Computed values

crystal	symmetry	case	method	remark	surface formation energy [J m⁻²]
Ni3Ge4	C2/m	(001) surface, 9.3 Å film	LDA	doubtful: it includes the strain energy of another functional's geometry	1.50
(10$\bar{1}$0) ZrPdSi surface	P$\bar{6}$2m, No. 189	17.1 Å slab	r2SCAN+SOC	doubtful: it includes the strain energy of another functional's geometry	2.34
LaC8	P6/mmm	(10-11) surface, 12.7 Å film	HSE	doubtful: it includes the strain energy of another functional's geometry	1.43
(001) Tl$_2$HgSiTe$_4$ surface	I$\bar{4}$2m, No. 121	14.0 Å slab	HISS	doubtful: it includes the strain energy of another functional's geometry	0.68
Ba2IrO4	I4/mmm	(001) surface, 13.2 Å film	MACE-MPA-0 (machine-learned potential)	-	0.43
(11$\bar{2}$0) KLaS$_2$ surface	R$\bar{3}$m, No. 166	6.4 Å slab	r2SCAN+D3(BJ)-ATM	-	0.88
CuTa2O6	Imm2	(100) surface, 11.3 Å film	HSEsol	doubtful: it includes the strain energy of another functional's geometry	1.15
(110) Ca$_3$Pd$_2$Ag surface	P4/mmm, No. 123	10.0 Å slab	HISS	doubtful: it includes the strain energy of another functional's geometry	0.63
(110) AuInSb surface	F$\bar{4}$3m, No. 216	11.8 Å slab	PET-OMat-S (machine-learned potential)	-	0.29
(010) NbWMo$_2$ surface	Immm, No. 71	9.0 Å slab	r²SCAN	-	2.96
(11$\bar{2}$0) Tl$_2$MnSnCl$_6$ surface	R$\bar{3}$, No. 148	3.7 Å slab	MACE-MPA-0 (machine-learned potential)	not the ground state	0.17
(110) pyrite PdN$_2$ surface	-	3.4 Å slab	GGA-PBEsol	doubtful: a label or description may not fit the structure that was computed	0.11